Relaxed structures from a DFT study of interstitial O at the Si core of the basal 90° Shockley partial in SiC (P63mc)

They can include metastable forms and reference structures, such as a clean host or a free molecule. Learned potentials proposed many of the starting structures, and made any amorphous part.

The defect in the dipole's cell (C448OSi448, charge +2), relaxed in r2SCAN:
897
Lattice="19.5527 -20.1928 -1.5565 17.7566 20.1928 1.5522 0 0 12.3107" pbc="T T T"
Si 8.974 -2.387 -0.184
C 8.889 -5.506 -0.063
C 17.596 -17.963 -0.006
Si 19.388 -17.338 -0.004
C 19.463 -15.447 -0.008
Si 15.951 -14.787 -0.011
Si 21.252 -14.822 -0.01
C 15.974 -12.901 -0.012
C 21.287 -12.92 -0.012
Si 14.211 -12.268 -0.012
Si 19.517 -12.286 -0.01
Si 24.856 -12.312 -0.019
C 14.206 -10.4 -0.013
C 19.522 -10.395 -0.01
C 24.866 -10.399 -0.014
Si 12.43 -9.789 -0.015
Si 17.744 -9.764 -0.01
Si 23.084 -9.76 -0.011
Si 28.434 -9.764 -0.016
C 12.411 -7.918 -0.02
C 17.72 -7.872 -0.009
C 23.074 -7.847 -0.008
C 28.442 -7.83 -0.01
Si 8.883 -7.353 -0.036
Si 14.17 -7.282 -0.012
Si 19.487 -7.243 -0.008
Si 24.854 -7.209 -0.008
Si 30.234 -7.206 -0.016
C 14.128 -5.406 -0.008
C 19.433 -5.351 -0.005
C 24.823 -5.293 -0.002
C 30.259 -5.279 -0.018
Si 10.643 -4.887 -0.019
Si 5.41 -4.813 -0.021
Si 15.871 -4.749 -0.004
Si 21.195 -4.712 -0.005
Si 32.088 -4.695 -0.01
Si 26.612 -4.645 0.023
C 10.652 -3.057 -0.008
C 5.492 -2.928 -0.019
C 15.771 -2.858 0.004
C 21.081 -2.813 -0.005
C 32.174 -2.788 -0.012
Si 13.984 -2.254 0.005
Si 3.793 -2.239 0.011
Si 19.256 -2.202 0
Si 24.652 -2.15 0.024
Si 30.401 -2.11 -0.017
C 13.782 -0.367 0.03
C 19.05 -0.314 0.004
C 24.295 -0.258 0.024
C 36.021 -0.302 0.001
C 30.8 -0.218 0.014
Si 32.609 0.375 0.028
C 26.545 -2.713 0.07
C 4.058 -0.346 0.072
Si 5.936 0.243 0.123
Si 11.988 0.229 0.072
Si 9.405 0.204 1.202
C 8.073 -3.029 1.363
C 8.969 2.095 1.414
C 20.242 -17.98 1.537
C 22.125 -15.466 1.531
C 16.81 -15.431 1.527
Si 23.926 -14.852 1.523
Si 18.592 -14.806 1.528
C 13.328 -12.881 1.526
C 18.626 -12.911 1.527
C 23.956 -12.939 1.522
Si 16.861 -12.278 1.527
Si 22.182 -12.297 1.526
C 11.549 -10.413 1.524
C 16.861 -10.397 1.527
C 22.192 -10.395 1.528
C 27.541 -10.408 1.522
Si 9.773 -9.808 1.521
Si 15.086 -9.774 1.527
Si 20.409 -9.763 1.529
Si 25.761 -9.759 1.525
C 9.764 -7.946 1.509
C 15.062 -7.893 1.526
C 20.39 -7.863 1.531
C 25.762 -7.833 1.53
Si 11.528 -7.325 1.525
Si 16.822 -7.257 1.53
Si 22.164 -7.232 1.531
Si 27.549 -7.195 1.533
C 6.257 -5.458 1.515
C 11.508 -5.465 1.529
C 16.77 -5.371 1.534
C 22.114 -5.334 1.534
C 27.554 -5.268 1.542
Si 8.03 -4.878 1.457
Si 13.239 -4.787 1.53
Si 18.522 -4.729 1.535
Si 23.885 -4.691 1.536
Si 29.379 -4.65 1.532
C 2.892 -2.872 1.542
C 13.166 -2.897 1.543
C 18.408 -2.834 1.539
C 23.769 -2.789 1.541
C 29.435 -2.729 1.531
Si 6.374 -2.359 1.526
Si 11.394 -2.311 1.527
Si 16.602 -2.217 1.545
Si 21.925 -2.189 1.541
Si 33.133 -2.178 1.536
C 21.678 -0.298 1.547
C 33.414 -0.286 1.543
Si 19.869 0.329 1.548
Si 35.202 0.338 1.546
Si 29.957 0.439 1.519
Si 24.869 0.532 1.538
C 19.722 2.22 1.547
C 24.948 2.33 1.546
C 30.087 2.31 1.546
Si 5.189 2.796 1.545
Si 10.752 2.757 1.516
Si 16.147 2.824 1.548
Si 21.456 2.875 1.547
Si 31.882 2.91 1.542
C 5.253 4.697 1.536
C 10.689 4.661 1.531
C 16.066 4.714 1.544
C 21.395 4.75 1.546
C 31.927 4.787 1.54
Si 7.06 5.307 1.509
Si 12.468 5.317 1.54
Si 17.833 5.358 1.544
Si 23.142 5.404 1.548
Si 28.429 5.459 1.542
C 7.08 7.23 1.527
C 12.444 7.228 1.541
C 17.797 7.252 1.543
C 23.12 7.277 1.544
C 28.425 7.317 1.539
Si 10.655 7.854 1.538
Si 16.011 7.872 1.543
Si 21.34 7.889 1.543
Si 26.652 7.916 1.542
C 10.659 9.775 1.542
C 16.007 9.766 1.544
C 21.33 9.763 1.541
C 26.644 9.772 1.535
Si 14.229 10.403 1.544
Si 19.558 10.396 1.543
Si 24.867 10.383 1.538
C 24.866 12.248 1.534
C 14.251 12.311 1.547
C 19.573 12.286 1.544
Si 16.042 12.929 1.547
Si 21.348 12.898 1.542
C 16.098 14.824 1.55
C 21.391 14.779 1.543
Si 27.62 -2.105 1.557
C 11.154 -0.422 1.593
C 1.351 -0.317 1.555
C 16.387 -0.331 1.562
C 27.974 -0.204 1.554
Si 3.16 0.302 1.57
Si 14.563 0.285 1.585
C 3.36 2.194 1.553
C 14.38 2.178 1.552
Si 26.701 2.956 1.57
C 26.67 4.812 1.55
Si 17.896 15.449 1.55
C 18.009 17.346 1.557
Si 16.265 17.994 1.555
C 6.747 -0.524 1.758
C 8.278 -0.528 2.472
Si 8.808 -2.358 2.906
Si 8.882 -7.34 3.044
C 8.878 -5.482 3.019
Si 10.617 -4.832 3.049
C 30.786 -0.246 3.013
Si 7.945 2.719 2.972
C 7.957 4.642 3.027
C 17.578 -17.964 3.067
Si 19.376 -17.34 3.07
C 19.456 -15.448 3.068
Si 15.955 -14.78 3.067
Si 21.248 -14.822 3.067
C 15.978 -12.898 3.067
C 21.284 -12.92 3.065
Si 14.212 -12.274 3.067
Si 19.515 -12.288 3.067
Si 24.858 -12.314 3.058
C 14.207 -10.405 3.066
C 19.521 -10.396 3.068
C 24.868 -10.4 3.064
Si 12.432 -9.794 3.063
Si 17.742 -9.766 3.067
Si 23.085 -9.76 3.067
Si 28.434 -9.763 3.064
C 12.417 -7.928 3.058
C 17.718 -7.874 3.069
C 23.075 -7.846 3.069
C 28.442 -7.83 3.073
Si 14.172 -7.283 3.063
Si 19.486 -7.245 3.07
Si 24.857 -7.207 3.069
Si 30.234 -7.206 3.074
C 14.131 -5.407 3.065
C 19.431 -5.354 3.074
C 24.829 -5.291 3.071
C 30.258 -5.28 3.082
Si 5.411 -4.819 3.065
Si 15.87 -4.747 3.072
Si 21.193 -4.716 3.074
Si 32.088 -4.697 3.075
Si 26.618 -4.631 3.07
C 5.498 -2.942 3.073
C 10.575 -2.938 3.057
C 15.767 -2.854 3.08
C 21.074 -2.819 3.077
C 32.175 -2.795 3.079
C 26.565 -2.685 3.062
Si 3.789 -2.249 3.082
Si 13.975 -2.248 3.087
Si 19.251 -2.203 3.08
Si 24.668 -2.16 3.059
Si 30.402 -2.119 3.071
C 3.977 -0.351 3.112
C 13.695 -0.366 3.142
C 19.036 -0.317 3.08
C 24.368 -0.269 3.063
C 36.021 -0.303 3.091
Si 5.771 0.24 3.147
Si 0.522 0.321 3.102
Si 17.233 0.312 3.09
Si 22.486 0.364 3.081
Si 32.566 0.367 3.056
C 6.073 2.131 3.068
C 11.661 2.12 3.087
C 17.066 2.205 3.085
C 22.357 2.247 3.083
C 32.711 2.257 3.076
C 27.535 2.38 3.128
Si 2.498 2.831 3.095
Si 13.449 2.784 3.091
Si 18.815 2.847 3.083
Si 24.076 2.926 3.118
Si 34.497 2.874 3.079
Si 29.285 3.011 3.091
C 13.376 4.682 3.081
C 18.739 4.731 3.082
C 24.038 4.786 3.089
C 29.303 4.853 3.078
Si 9.76 5.279 3.066
Si 15.153 5.337 3.083
Si 20.494 5.378 3.083
Si 25.79 5.434 3.092
Si 31.077 5.443 3.08
C 9.76 7.209 3.075
C 15.122 7.24 3.082
C 20.462 7.262 3.081
C 25.773 7.297 3.081
Si 7.98 7.861 3.07
Si 13.332 7.862 3.082
Si 18.68 7.881 3.082
Si 23.996 7.902 3.081
Si 29.312 7.92 3.079
C 13.332 9.77 3.083
C 18.672 9.765 3.082
C 23.985 9.765 3.077
Si 11.553 10.419 3.081
Si 16.898 10.4 3.083
Si 22.212 10.39 3.08
C 11.568 12.347 3.085
C 16.919 12.298 3.085
C 22.218 12.268 3.08
Si 13.368 12.95 3.085
Si 18.701 12.917 3.084
Si 23.991 12.868 3.073
C 18.755 14.807 3.087
C 13.413 14.853 3.088
Si 20.542 15.426 3.085
Si 15.228 15.464 3.089
C 15.336 17.363 3.093
Si 18.917 17.978 3.097
Si 11.816 0.22 3.189
Si 27.842 0.574 3.386
Si 8.341 0.213 4.294
C 8.059 -3.009 4.496
Si 29.948 0.534 4.473
C 8.798 2.081 4.504
C 20.237 -17.978 4.607
C 22.124 -15.464 4.604
C 16.807 -15.434 4.606
Si 23.925 -14.85 4.597
Si 18.591 -14.808 4.607
C 13.324 -12.891 4.605
C 18.625 -12.913 4.606
C 23.956 -12.938 4.597
Si 16.86 -12.279 4.606
Si 22.182 -12.296 4.603
C 11.55 -10.413 4.601
C 16.86 -10.397 4.606
C 22.192 -10.395 4.605
C 27.54 -10.41 4.599
Si 9.773 -9.809 4.595
Si 15.085 -9.773 4.604
Si 20.41 -9.763 4.606
Si 25.761 -9.758 4.603
C 9.765 -7.948 4.582
C 15.061 -7.891 4.604
C 20.391 -7.861 4.608
C 25.76 -7.831 4.608
Si 11.527 -7.323 4.588
Si 16.821 -7.256 4.607
Si 22.167 -7.229 4.609
Si 27.543 -7.185 4.611
C 6.258 -5.465 4.597
C 11.506 -5.46 4.582
C 16.768 -5.372 4.611
C 22.121 -5.329 4.612
C 27.531 -5.243 4.62
Si 8.021 -4.869 4.556
Si 13.246 -4.798 4.604
Si 18.52 -4.729 4.613
Si 23.896 -4.683 4.613
Si 29.337 -4.61 4.609
C 2.894 -2.867 4.622
C 13.181 -2.919 4.615
C 18.405 -2.835 4.617
C 23.8 -2.777 4.609
C 29.33 -2.628 4.606
Si 11.413 -2.365 4.627
Si 6.379 -2.3 4.609
Si 16.603 -2.218 4.62
Si 21.935 -2.186 4.612
Si 33.127 -2.176 4.612
C 1.369 -0.319 4.647
C 16.397 -0.331 4.627
C 21.671 -0.301 4.601
C 33.348 -0.281 4.61
Si 14.587 0.287 4.643
Si 19.865 0.329 4.613
Si 35.165 0.339 4.62
Si 25.1 0.387 4.635
C 3.375 2.188 4.636
C 14.395 2.181 4.625
C 19.716 2.22 4.619
C 24.961 2.278 4.636
C 30.134 2.38 4.614
Si 10.683 2.685 4.6
Si 5.209 2.781 4.629
Si 16.154 2.827 4.623
Si 21.452 2.871 4.624
Si 31.894 2.936 4.617
C 10.656 4.62 4.611
C 5.26 4.687 4.616
C 16.07 4.715 4.621
C 21.393 4.751 4.619
C 26.666 4.827 4.639
C 31.94 4.805 4.617
Si 7.067 5.293 4.588
Si 12.451 5.297 4.617
Si 17.835 5.36 4.621
Si 23.138 5.415 4.622
Si 28.429 5.451 4.628
C 7.083 7.222 4.604
C 12.436 7.217 4.619
C 17.799 7.253 4.62
C 23.117 7.284 4.618
C 28.427 7.313 4.621
Si 10.653 7.854 4.615
Si 16.012 7.872 4.62
Si 21.338 7.891 4.619
Si 26.653 7.913 4.62
C 10.658 9.775 4.619
C 16.007 9.767 4.621
C 21.329 9.765 4.619
C 26.643 9.769 4.612
Si 14.23 10.405 4.621
Si 19.557 10.397 4.621
Si 24.869 10.384 4.615
C 14.251 12.314 4.624
C 19.572 12.286 4.622
C 24.867 12.252 4.61
Si 16.042 12.93 4.624
Si 21.347 12.897 4.62
C 16.097 14.825 4.628
C 21.39 14.777 4.622
Si 17.896 15.449 4.628
C 18.008 17.348 4.635
Si 16.263 17.993 4.635
Si 27.38 -2.075 4.658
C 6.596 -0.404 4.689
Si 3.189 0.297 4.67
Si 26.671 2.974 4.663
C 11.024 -0.535 4.838
C 26.881 -0.234 4.767
C 9.483 -0.556 5.514
Si 8.974 -2.387 5.971
C 17.589 -17.963 6.139
Si 19.383 -17.34 6.145
C 19.461 -15.448 6.144
Si 15.949 -14.79 6.144
Si 21.251 -14.823 6.144
C 15.973 -12.903 6.145
C 21.287 -12.921 6.142
Si 14.209 -12.273 6.142
Si 19.517 -12.287 6.143
Si 24.856 -12.312 6.136
C 14.205 -10.402 6.142
C 19.522 -10.395 6.144
C 24.866 -10.399 6.141
Si 12.43 -9.789 6.14
Si 17.744 -9.764 6.144
Si 23.084 -9.759 6.144
Si 28.434 -9.764 6.139
C 12.411 -7.918 6.136
C 17.719 -7.873 6.145
C 23.075 -7.846 6.148
C 28.442 -7.832 6.144
Si 8.883 -7.354 6.119
Si 14.17 -7.282 6.143
Si 19.487 -7.244 6.147
Si 24.856 -7.207 6.148
Si 30.234 -7.208 6.138
C 8.89 -5.506 6.092
C 14.128 -5.406 6.148
C 30.258 -5.285 6.135
Si 10.643 -4.888 6.136
Si 5.41 -4.813 6.134
Si 32.082 -4.691 6.145
C 10.653 -3.057 6.147
C 5.493 -2.928 6.137
C 21.075 -2.816 6.149
C 32.158 -2.781 6.141
Si 30.373 -2.112 6.13
C 24.218 -0.267 6.119
C 30.624 -0.216 6.09
Si 22.468 0.351 6.143
Si 32.496 0.376 6.126
C 11.688 2.121 6.143
Si 7.956 2.722 6.091
C 7.961 4.645 6.126
Si 9.761 5.282 6.145
Si 7.98 7.861 6.147
C 19.432 -5.352 6.15
C 24.826 -5.29 6.155
Si 15.871 -4.749 6.151
Si 21.193 -4.713 6.15
Si 26.614 -4.63 6.18
C 15.771 -2.857 6.16
C 26.558 -2.685 6.231
Si 13.985 -2.254 6.161
Si 3.794 -2.239 6.167
Si 19.253 -2.201 6.154
Si 24.632 -2.129 6.174
C 13.783 -0.366 6.186
C 4.061 -0.347 6.229
C 19.038 -0.315 6.158
C 36.01 -0.303 6.151
Si 11.988 0.229 6.228
Si 0.507 0.323 6.169
Si 17.225 0.312 6.169
C 6.104 2.14 6.184
C 17.062 2.204 6.164
C 22.341 2.245 6.154
C 27.516 2.348 6.214
C 32.701 2.258 6.153
Si 2.493 2.834 6.167
Si 13.462 2.795 6.155
Si 18.814 2.845 6.161
Si 24.055 2.94 6.155
Si 34.491 2.871 6.157
Si 29.272 2.95 6.169
C 13.382 4.689 6.157
C 18.738 4.73 6.159
C 24.027 4.801 6.153
C 29.295 4.816 6.165
Si 15.157 5.34 6.158
Si 20.494 5.377 6.159
Si 25.781 5.445 6.17
Si 31.069 5.428 6.158
C 9.761 7.212 6.152
C 15.124 7.242 6.159
C 20.463 7.262 6.158
C 25.771 7.306 6.161
Si 13.333 7.86 6.157
Si 18.68 7.88 6.16
Si 23.993 7.904 6.158
Si 29.313 7.921 6.158
C 13.334 9.768 6.158
C 18.672 9.765 6.16
C 23.984 9.767 6.154
Si 11.556 10.414 6.158
Si 16.898 10.4 6.161
Si 22.211 10.39 6.157
C 11.573 12.336 6.162
C 16.919 12.299 6.163
C 22.218 12.268 6.157
Si 13.37 12.949 6.164
Si 18.701 12.918 6.162
Si 23.991 12.865 6.152
C 18.755 14.808 6.165
C 13.416 14.852 6.167
Si 20.542 15.429 6.164
Si 15.227 15.466 6.167
C 15.332 17.367 6.17
Si 18.919 17.979 6.177
Si 5.938 0.242 6.279
Si 27.167 0.536 6.504
Si 9.405 0.204 7.358
C 8.073 -3.03 7.518
Si 8.03 -4.878 7.612
Si 25.046 0.538 7.567
C 8.969 2.095 7.569
C 20.24 -17.979 7.688
C 22.125 -15.465 7.685
C 16.817 -15.427 7.682
Si 23.926 -14.852 7.677
Si 18.597 -14.803 7.682
C 13.325 -12.885 7.682
C 18.628 -12.909 7.682
C 23.956 -12.939 7.677
Si 16.864 -12.275 7.681
Si 22.182 -12.296 7.681
C 11.549 -10.411 7.679
C 16.862 -10.395 7.681
C 22.192 -10.395 7.683
C 27.541 -10.408 7.677
Si 9.773 -9.807 7.676
Si 15.086 -9.774 7.681
Si 20.409 -9.763 7.684
Si 25.761 -9.759 7.681
C 9.764 -7.945 7.665
C 15.062 -7.893 7.681
C 20.389 -7.862 7.686
C 25.761 -7.834 7.686
Si 11.529 -7.325 7.68
Si 16.822 -7.256 7.685
Si 22.164 -7.231 7.686
Si 27.549 -7.197 7.686
C 6.257 -5.458 7.671
C 11.508 -5.465 7.684
C 16.77 -5.371 7.689
C 22.113 -5.333 7.689
C 27.556 -5.272 7.694
Si 13.239 -4.787 7.686
Si 18.522 -4.728 7.69
Si 23.883 -4.685 7.69
Si 29.385 -4.661 7.69
C 2.89 -2.872 7.697
C 13.166 -2.897 7.699
C 18.409 -2.833 7.696
C 23.761 -2.787 7.692
C 29.452 -2.754 7.693
Si 6.374 -2.359 7.682
Si 11.394 -2.311 7.683
Si 16.604 -2.217 7.701
Si 21.921 -2.18 7.69
Si 33.118 -2.177 7.684
Si 27.653 -2.123 7.744
C 11.155 -0.422 7.749
C 1.349 -0.317 7.707
C 16.39 -0.331 7.72
C 21.659 -0.297 7.684
C 33.358 -0.28 7.656
Si 3.159 0.302 7.723
Si 14.564 0.285 7.743
Si 19.869 0.329 7.696
Si 35.173 0.34 7.68
Si 29.93 0.413 7.693
C 3.359 2.194 7.707
C 14.38 2.178 7.708
C 19.716 2.221 7.698
C 30.093 2.291 7.704
C 24.908 2.388 7.703
Si 5.188 2.796 7.7
Si 10.752 2.757 7.672
Si 16.148 2.823 7.704
Si 21.452 2.872 7.693
Si 31.874 2.903 7.696
Si 26.657 3.001 7.732
C 5.253 4.697 7.691
C 10.689 4.661 7.687
C 16.067 4.713 7.699
C 21.392 4.751 7.698
C 26.666 4.845 7.72
C 31.926 4.782 7.698
Si 7.06 5.307 7.664
Si 12.469 5.317 7.696
Si 17.834 5.358 7.699
Si 23.139 5.411 7.699
Si 28.43 5.456 7.7
C 7.08 7.23 7.682
C 12.444 7.228 7.697
C 17.798 7.251 7.698
C 23.117 7.283 7.697
C 28.428 7.316 7.697
Si 10.655 7.854 7.693
Si 16.011 7.872 7.699
Si 21.339 7.891 7.697
Si 26.652 7.918 7.697
C 10.659 9.774 7.697
C 16.007 9.766 7.699
C 21.328 9.765 7.697
C 26.645 9.774 7.69
Si 14.229 10.403 7.699
Si 19.557 10.397 7.698
Si 24.867 10.383 7.693
C 24.866 12.248 7.689
C 14.251 12.312 7.702
C 19.572 12.286 7.7
Si 16.041 12.93 7.702
Si 21.348 12.898 7.697
C 16.095 14.826 7.705
C 21.391 14.779 7.698
Si 17.894 15.449 7.705
C 18.005 17.347 7.712
Si 16.258 17.994 7.709
C 6.748 -0.524 7.914
C 28.157 -0.25 7.881
C 8.278 -0.528 8.628
Si 8.809 -2.358 9.062
C 24.325 -0.236 9.143
Si 7.944 2.719 9.128
C 17.59 -17.959 9.223
Si 19.384 -17.337 9.226
C 19.461 -15.445 9.223
Si 15.973 -14.764 9.222
Si 21.251 -14.821 9.222
C 15.984 -12.888 9.222
C 21.286 -12.919 9.22
Si 14.214 -12.271 9.221
Si 19.517 -12.285 9.222
Si 24.858 -12.314 9.214
C 14.208 -10.403 9.22
C 19.521 -10.394 9.223
C 24.867 -10.4 9.219
Si 12.433 -9.793 9.218
Si 17.743 -9.765 9.222
Si 23.084 -9.761 9.222
Si 28.434 -9.764 9.219
C 12.417 -7.927 9.214
C 17.719 -7.873 9.224
C 23.074 -7.848 9.225
C 28.442 -7.831 9.227
Si 8.882 -7.34 9.199
Si 14.172 -7.283 9.218
Si 19.487 -7.243 9.225
Si 24.854 -7.209 9.224
Si 30.235 -7.208 9.231
C 8.878 -5.482 9.175
C 14.131 -5.407 9.221
C 19.432 -5.352 9.229
C 24.823 -5.295 9.225
C 30.261 -5.284 9.242
Si 5.411 -4.819 9.22
Si 10.617 -4.832 9.205
Si 15.87 -4.747 9.228
Si 21.194 -4.712 9.229
Si 32.088 -4.696 9.232
Si 26.611 -4.645 9.217
C 5.498 -2.942 9.228
C 10.575 -2.938 9.212
C 15.768 -2.854 9.237
C 21.078 -2.814 9.235
C 32.176 -2.791 9.24
C 26.547 -2.716 9.198
Si 3.788 -2.249 9.236
Si 13.975 -2.248 9.243
Si 19.256 -2.201 9.236
Si 24.654 -2.123 9.196
Si 30.405 -2.111 9.242
C 19.049 -0.315 9.24
C 36.008 -0.3 9.23
C 30.805 -0.219 9.205
Si 0.515 0.323 9.249
Si 17.24 0.313 9.249
Si 22.508 0.363 9.19
Si 32.599 0.374 9.203
C 6.072 2.131 9.223
C 11.662 2.12 9.243
C 17.068 2.205 9.241
C 22.339 2.249 9.234
C 32.733 2.266 9.229
Si 2.497 2.831 9.248
Si 13.45 2.783 9.247
Si 18.817 2.846 9.237
Si 24.048 2.944 9.241
Si 34.512 2.88 9.23
Si 29.3 2.979 9.239
C 7.957 4.642 9.182
C 13.377 4.682 9.237
C 18.74 4.731 9.238
C 24.025 4.805 9.248
C 29.3 4.83 9.239
Si 9.76 5.279 9.221
Si 15.154 5.337 9.239
Si 20.495 5.377 9.237
Si 31.077 5.439 9.235
Si 25.775 5.454 9.247
C 9.76 7.209 9.231
C 15.122 7.24 9.238
C 20.463 7.262 9.237
C 25.769 7.312 9.239
Si 7.98 7.861 9.225
Si 13.332 7.861 9.237
Si 18.681 7.88 9.237
Si 23.991 7.906 9.237
Si 29.312 7.923 9.234
C 13.332 9.769 9.239
C 18.672 9.765 9.237
C 23.983 9.768 9.233
Si 11.554 10.419 9.237
Si 16.898 10.4 9.238
Si 22.21 10.391 9.235
C 11.568 12.347 9.241
C 16.919 12.299 9.24
C 22.217 12.269 9.235
Si 18.701 12.918 9.239
Si 23.991 12.868 9.228
Si 13.367 12.952 9.24
C 18.754 14.808 9.242
C 13.41 14.856 9.242
Si 20.541 15.427 9.24
Si 15.224 15.467 9.244
C 15.326 17.368 9.247
C 3.976 -0.351 9.266
C 13.697 -0.366 9.298
Si 5.77 0.24 9.302
Si 11.817 0.22 9.345
C 27.525 2.349 9.279
Si 18.915 17.979 9.251
Si 27.61 0.522 9.471
Si 8.341 0.213 10.449
C 9.765 -7.947 10.738
Si 11.527 -7.322 10.744
C 11.506 -5.459 10.738
Si 8.021 -4.869 10.711
C 8.058 -3.009 10.652
Si 24.982 0.407 10.741
C 8.798 2.081 10.659
Si 7.067 5.293 10.744
C 20.24 -17.977 10.765
C 22.125 -15.463 10.76
C 16.818 -15.426 10.763
Si 18.598 -14.803 10.764
Si 23.925 -14.85 10.753
C 13.326 -12.882 10.761
C 18.628 -12.909 10.762
C 23.956 -12.938 10.753
Si 16.864 -12.274 10.763
Si 22.182 -12.296 10.758
C 11.549 -10.412 10.757
C 16.862 -10.394 10.762
C 22.192 -10.395 10.761
C 27.54 -10.409 10.755
Si 9.773 -9.808 10.751
Si 15.086 -9.772 10.76
Si 20.41 -9.762 10.762
Si 25.761 -9.759 10.758
C 15.061 -7.89 10.759
C 20.392 -7.859 10.764
C 25.76 -7.832 10.763
Si 16.822 -7.256 10.763
Si 22.167 -7.228 10.764
Si 27.544 -7.188 10.765
C 6.258 -5.464 10.752
C 16.769 -5.371 10.766
C 22.123 -5.325 10.767
C 27.531 -5.246 10.773
Si 13.246 -4.798 10.76
Si 18.521 -4.728 10.768
Si 23.898 -4.677 10.765
Si 29.338 -4.607 10.767
C 2.894 -2.866 10.777
C 13.18 -2.919 10.77
C 18.407 -2.834 10.773
C 23.808 -2.761 10.765
C 29.323 -2.615 10.77
Si 11.413 -2.365 10.782
Si 6.378 -2.3 10.764
Si 16.605 -2.218 10.776
Si 21.944 -2.181 10.768
Si 33.138 -2.176 10.768
Si 27.324 -2.116 10.788
C 6.595 -0.404 10.844
C 1.365 -0.317 10.797
C 16.401 -0.332 10.784
C 21.715 -0.293 10.76
C 26.621 -0.315 10.811
C 33.379 -0.275 10.769
Si 3.187 0.298 10.823
Si 14.589 0.288 10.799
Si 19.884 0.332 10.773
O 28.724 0.331 10.831
Si 35.186 0.343 10.774
Si 30.326 0.59 10.765
C 3.373 2.189 10.791
C 14.396 2.181 10.781
C 19.718 2.22 10.779
C 24.936 2.294 10.772
C 30.214 2.417 10.775
Si 10.682 2.685 10.755
Si 5.208 2.782 10.784
Si 16.156 2.827 10.779
Si 21.451 2.871 10.772
Si 26.653 2.991 10.791
Si 31.955 2.98 10.773
C 10.656 4.62 10.766
C 5.26 4.687 10.771
C 16.071 4.715 10.777
C 21.392 4.75 10.778
C 26.659 4.836 10.784
C 31.963 4.832 10.775
Si 12.451 5.297 10.773
Si 17.836 5.359 10.776
Si 23.136 5.417 10.779
Si 28.427 5.454 10.776
C 7.082 7.222 10.76
C 12.436 7.217 10.774
C 17.799 7.252 10.776
C 23.116 7.286 10.779
C 28.426 7.314 10.773
Si 10.653 7.854 10.77
Si 16.012 7.872 10.776
Si 21.337 7.892 10.776
Si 26.651 7.917 10.776
C 10.659 9.775 10.774
C 16.007 9.767 10.776
C 21.328 9.765 10.774
C 26.643 9.772 10.769
Si 14.23 10.405 10.776
Si 19.556 10.397 10.776
Si 24.868 10.385 10.77
C 14.251 12.314 10.778
C 19.572 12.286 10.777
C 24.867 12.252 10.766
Si 16.042 12.93 10.779
Si 21.347 12.898 10.775
C 16.096 14.826 10.781
C 21.39 14.778 10.777
Si 17.895 15.451 10.782
C 18.006 17.35 10.788
Si 16.259 17.995 10.786
C 11.023 -0.535 10.993
C 9.482 -0.556 11.669
Si 27.57 0.532 12.191
Si 7.955 2.722 12.247
Si 0.513 0.324 12.326
Si 17.23 0.312 12.325
Si 22.466 0.369 12.323
C 6.103 2.14 12.34
C 11.688 2.121 12.298
C 17.065 2.204 12.321
C 22.347 2.25 12.318
C 32.733 2.267 12.319
C 27.534 2.358 12.312
Si 2.495 2.835 12.324
Si 13.462 2.796 12.31
Si 18.816 2.845 12.318
Si 24.063 2.935 12.294
Si 34.515 2.88 12.32
Si 29.304 2.986 12.311
C 7.96 4.645 12.281
C 13.381 4.689 12.312
C 18.739 4.729 12.317
C 24.032 4.792 12.318
C 29.302 4.835 12.313
Si 9.761 5.283 12.3
Si 15.157 5.34 12.313
Si 20.494 5.377 12.316
Si 25.784 5.441 12.325
Si 31.079 5.442 12.313
C 9.76 7.212 12.308
C 15.123 7.242 12.314
C 20.463 7.261 12.315
C 25.771 7.302 12.317
Si 7.98 7.861 12.302
Si 13.333 7.86 12.312
Si 18.68 7.88 12.315
Si 23.994 7.904 12.315
Si 29.312 7.923 12.311
C 13.334 9.768 12.314
C 18.672 9.765 12.315
C 23.984 9.766 12.311
Si 11.556 10.414 12.314
Si 16.898 10.4 12.316
Si 22.211 10.39 12.313
C 11.574 12.336 12.319
C 16.919 12.298 12.317
C 22.218 12.268 12.313
Si 13.371 12.948 12.319
Si 18.701 12.918 12.317
Si 23.991 12.865 12.307
C 18.755 14.809 12.32
C 13.418 14.85 12.322
Si 20.542 15.429 12.319
Si 15.229 15.465 12.322
C 15.339 17.366 12.327
Si 18.918 17.98 12.331
